A neutral H interstitial in CaOBr [C2/m] (24-atom cell) was studied in r2SCAN+D4, where its net spin moment of the cell equals 0.983 μB and its largest spin moment on one atom equals 0.088 μB.
Within WC, Pb substituting for In in ScCd3InO6 [R3m] (1 in 4) (remark: doubtful: the moment doesn't fit the electron count, so bands are partly filled on this k-mesh) is found to have a net spin moment of the cell of 0.555 μB and a largest spin moment on one atom of 0.093 μB.
A Cu_Mg center in MgSc2MnO6 [#148] (substitution level 1/4) was studied in SOGGA, where its net spin moment of the cell equals 13 μB and its largest spin moment on one atom equals 2.703 μB.
La substituting for W in WO3 [P4/nmm] (1 in 8) was studied in DFT (PBEsol), where its net spin moment of the cell equals 3 μB and its largest spin moment on one atom equals 0.840 μB.
Within DFT (PBEsol), a Ni_Pd center (next to 4 Ag and 8 Pd) in Pd6AuAg [#123] (substitution level 1/24) (remark: doubtful) is found to have a net spin moment of the cell of 2.004 μB.
Within r2SCAN meta-GGA, a Ru_Ta center (6-fold site) in LiSrHTa2O7 [#40] (dopant: Ru, 12.5%) is found to have a net spin moment of the cell of 3 μB.
Within HSE06 hybrid DFT, a vanadium atom occupying a hafnium lattice site in Hf2Zr3TiN6 [#12] (substitution level 1/6) (remark: doubtful) is found to have a net spin moment of the cell of 0.203 μB.
A Fe_Zn center in Cu2ZnSiS4 [#31] (substitution level 1/4) was studied in r2SCAN meta-GGA, where its net spin moment of the cell equals 4 μB and its largest spin moment on one atom equals 3.300 μB.